DFT results

- tetragonal YNiP2 in I-4m2, tetragonal, Te_{P}, 1-in-18 replacement: LDA near-Fermi-level density of states (DOS, window half-width ≈ 0.4 eV) 0.319 states/eV per atom
- cubic Nb3Mo13 in Pm-3m, cubic, V_{Mo}⁰ (site 1 of 4), 32-atom simulation cell: r2SCAN+D3(BJ) (remark: doubtful) near-Fermi-level density of states (DOS, window half-width ≈ 0.4 eV) 0.637 states/eV per atom
- monoclinic CuSn2Sb3 in Cc, monoclinic, Ga_{Sn} (site 2 of 2), 1-in-12 replacement: HSE06 near-Fermi-level density of states (DOS, window half-width ≈ 0.4 eV) 0.150 states/eV per atom
- Ca2Pd3AuGa4 in P-4m2: HSE06 near-Fermi-level density of states (DOS, window half-width ≈ 0.4 eV) 0.434 states/eV per atom
- Au8In in I4/mmm: r2SCAN near-Fermi-level density of states (DOS, window half-width ≈ 0.4 eV) 0.300 states/eV per atom
- hexagonal Ti3TaC2 in P63/mmc, hexagonal, N_{C}, 1-in-16 replacement: r2SCAN near-Fermi-level density of states (DOS, window half-width ≈ 0.4 eV) 0.583 states/eV per atom
- monoclinic Ti2Mo3Si4 in P21/c, monoclinic, Al_{Si} (next to 4 Mo, 1 Si and 4 Ti), 1-in-16 replacement: PBEsol near-Fermi-level density of states (DOS, window half-width ≈ 0.4 eV) 0.696 states/eV per atom
- hexagonal V2Cl3Br3 in P-62m, hexagonal: SCAN+rVV10 near-Fermi-level density of states (DOS, window half-width ≈ 0.4 eV) 0.489 states/eV per atom, DOS spin polarization near EF 99.94 %, largest local magnetic moment (spin contribution) 1.934 μB